DFT results

* C13H16N4O7 (P-1, triclinic): r²SCAN+rVV10 number of electrons in occupied 2p states per C atom 2.5, centroid of the occupied C 2p PDOS (E_VBM = 0) -5.36 eV, number of electrons in occupied 1s states per H atom 0.6, centroid of the occupied H 1s PDOS (E_VBM = 0) -6.08 eV, number of electrons in occupied 2p states per O atom 4.6, centroid of the occupied O 2p PDOS (E_VBM = 0) -3.72 eV